Compound	Space group	Case	Functional	Remark	Result
3C-silicon carbide	No. 216	pair made of interstitial hydrogen and a boron dopant on a carbon site, 3C polytype, charge +1, spin 1/2, about C2v symmetry, nucleus: H with 1 B at 1.18 Å and 2 Si at 1.72 Å, part of the defect, 1.18 Å from the atom with the most spin	DD-PBE0 on HSE06 geometries	probably depends on the cell's size	¹H Fermi contact coupling -8.89 MHz; ¹H anisotropic hyperfine constant b (A∥ = a + 2b) -4.08 MHz; Voronoi spin population of the atom 0.010 electrons
ordered Hf0.5Zr0.5O2	No. 7	pair made of interstitial hydrogen and a gallium dopant on a hafnium site, polar orthorhombic phase, Hf and Zr in alternate (001) planes, charge +1, spin 1/2, about C1 symmetry, nucleus: H with 1 O at 0.98 Å and 1 Zr at 2.42 Å, part of the defect, 3.43 Å from the atom with the most spin	r2SCAN on HSE06 geometries	a lower, rearranged state exists	¹H Fermi contact coupling -0.10 MHz; ¹H anisotropic hyperfine constant b (A∥ = a + 2b) 1.59 MHz; Voronoi spin population of the atom 0.001 electrons
zinc-blende boron nitride	-	pair made of interstitial hydrogen and a carbon dopant on a nitrogen site, charge -1, spin 1/2, about Cs symmetry, nucleus: H with 1 N at 1.04 Å and 1 B at 1.39 Å, part of the defect, 1.39 Å from the atom with the most spin	HSE06	this charge is never the stable one	¹H Fermi contact coupling 4.19 MHz; ¹H anisotropic hyperfine constant b (A∥ = a + 2b) 25.3 MHz; Voronoi spin population of the atom 0.072 electrons; l = 0 projected spin population in the atom's PAW sphere 0.003 electrons; integrated p spin density inside the atomic PAW sphere 0.018 electrons